First-principles data

TASK predicts that an O vacancy near the a-HfO2/monolayer-WSe2 interface (a-HfO2 side, 1.5 Å from interface 2, site with 3 Hf nearest neighbors) (remark: one site in one model; shallow levels aren't counted; a nearby site is lower; a lower state of another sort isn't counted; a lower structure may be missing) has a stable net charge for a Fermi energy anywhere between the band edges of the WSe2 monolayer of 2 e.